First-principles data

- RbCdAsCl6 in P312: r2SCAN+rVV10 volume 30.3 Å^3/atom